Computed values

- face-centered cubic copper: DFT-LDA (remark: doubtful: it includes the strain energy of another functional's geometry) ΔE vs. HCP -8.94 meV atom⁻¹
- beryllium [P42/mnm, tetragonal]: PET-OMAD-S (machine-learned potential) ΔE vs. HCP 48.23 meV atom⁻¹